{"compound": "Au2CuAlTe4", "space_group": "Aem2", "system": "at 1.5 GPa", "method": "r2SCAN", "density of states N(E) averaged over approximately E_F ± 0.4 eV [states/eV per atom]": 0.506}
{"compound": "FeCoPt6Ni6", "space_group": "Cm", "method": "PBEsol", "density of states N(E) averaged over approximately E_F ± 0.4 eV [states/eV per atom]": 1.242, "spin polarisation of the electronic states near the Fermi level [%]": -51.35, "maximum spin magnetic moment on a single atom [μB]": 2.917}
{"compound": "Y2FeC", "space_group": "Immm", "system": "spins alternating (110) planes", "method": "GAM", "density of states N(E) averaged over approximately E_F ± 0.4 eV [states/eV per atom]": 0.901, "maximum spin magnetic moment on a single atom [μB]": 2.515, "energy difference E − E(FM start) [meV per Fe atom]": -103.9}
{"compound": "Fe3CoNi12", "space_group": "P4/mmm", "method": "PBEsol", "density of states N(E) averaged over approximately E_F ± 0.4 eV [states/eV per atom]": 1.016, "spin polarisation of the electronic states near the Fermi level [%]": -65.21, "VRH shear modulus G [GPa]": 112.7, "Young's modulus E in the Hill approximation [GPa]": 290.5, "elastic constant C11 [GPa]": 322.8, "elastic constant C12 [GPa]": 184.4}
{"compound": "BaSrCu3O5", "space_group": "C2/m", "system": "C2/m order with 100% unlike pairs", "method": "r2SCAN", "density of states N(E) averaged over approximately E_F ± 0.4 eV [states/eV per atom]": 0.257, "relative energy vs. Amm2 ordering [meV atom⁻¹]": 1.052}
{"compound": "Nb3Ru6Ti2Al", "space_group": "Immm", "method": "PBEsol", "remark": "doubtful: the average over energy may be far from the value at the Fermi level itself, and can even change the other way", "density of states N(E) averaged over approximately E_F ± 0.4 eV [states/eV per atom]": 0.823}
{"compound": "Ca2PdIrIn", "space_group": "Pmmn", "system": "Pmmn order with 0% unlike pairs", "method": "BEEF-vdW", "remark": "doubtful: the average over energy may be far from the value at the Fermi level itself, and can even change the other way", "density of states N(E) averaged over approximately E_F ± 0.4 eV [states/eV per atom]": 0.481}
{"compound": "TaSeS", "space_group": "R3m", "system": "R3m order with 15% unlike pairs", "method": "mBEEF", "density of states N(E) averaged over approximately E_F ± 0.4 eV [states/eV per atom]": 0.629}
{"compound": "V2PdAuS4", "space_group": "P-3m1", "method": "MGGAC", "density of states N(E) averaged over approximately E_F ± 0.4 eV [states/eV per atom]": 0.394}
{"compound": "Cr2ZrS4", "space_group": "C2/m", "system": "spins alternating (100) planes", "method": "vdW-DF2", "density of states N(E) averaged over approximately E_F ± 0.4 eV [states/eV per atom]": 0.667, "maximum spin magnetic moment on a single atom [μB]": 2.774}
{"compound": "SrLa3Mg4", "space_group": "Cmmm", "method": "v2-sregTM", "density of states N(E) averaged over approximately E_F ± 0.4 eV [states/eV per atom]": 1.057}
{"compound": "W2Au10Zn3Pd", "space_group": "Amm2", "system": "-0.5% biaxial strain in the (001) plane", "method": "r2SCAN", "density of states N(E) averaged over approximately E_F ± 0.4 eV [states/eV per atom]": 0.442, "strain energy [meV atom⁻¹]": 0.346, "average of the two in-plane principal stresses (tension taken as positive) [GPa]": -0.705}